First-principles data

F$_4$Ir$_4$S$_3$Se (No. 160) | PET-MAD-S 1.6+D3(BJ) (machine-learned potential) | shear modulus (Hill average): 18.71 GPa | Young's modulus (Hill average): 49.68 GPa | elastic constant C11: 142.9 GPa | elastic constant C12: 57.42 GPa | elastic constant C13: 17.54 GPa | elastic constant C33: 46.15 GPa
CuFr$_5$O$_2$Te (No. 123), -1% biaxial strain in the (110) plane | PET-MAD-S 1.6 (machine-learned potential) | lowest optical phonon at the zone centre (negative if imaginary): 15.89 cm⁻¹